compound  method  result
hexagonal lanthanum (0001) on a HfW2 (111) substrate  r2SCAN+rVV10  work of separation 3.74 J/m²; shortest distance across 2.88 Å; contact potential -1.78 eV
I41/a BaMoO4(001) on Cmc21 Bi2GeO5(100)  r2SCAN+rVV10  work of separation 0.93 J/m²; shortest distance across 2.46 Å; interface dipole -0.75 eV
gallium arsenide (110) on a hexaindium heptasulfide (100) substrate  r2SCAN+rVV10  work of separation 0.83 J/m²; shortest distance across 2.28 Å; interface dipole -0.35 eV
SrNbO3 (101) on a titanium trialuminide (001) substrate  r2SCAN+rVV10  work of separation 2.60 J/m²; shortest distance across 1.97 Å; contact potential -2.30 eV
platinum ditelluride (0001) on a tungsten disilicide (110) substrate  r2SCAN+rVV10  work of separation 1.26 J/m²; shortest distance across 2.66 Å; contact potential 0.15 eV
iron diphosphide (010) on a MgO2H2 (0001) substrate  r2SCAN+rVV10  work of separation 0.27 J/m²; shortest distance across 2.40 Å; interface dipole 0.66 eV
LuIr2 (100) on an A15 tungsten (100) substrate  r2SCAN+rVV10  work of separation 6.03 J/m²; shortest distance across 2.55 Å; contact potential 0.55 eV
calcium telluride (100) on a scandium niobate (010) substrate  r2SCAN+rVV10  work of separation 0.48 J/m²; shortest distance across 2.46 Å; interface dipole 0.38 eV